compound, space group, case, method, mean distance to the nearest neighbour [Å], shortest distance from La to its first shell of neighbours [Å], longest distance from La to its first shell of neighbours [Å]
tetragonal B2 Co2 La1, #139, "+3% uniaxial strain along [001], other dimensions held", PBEsol, 2.192, 3.068, 3.557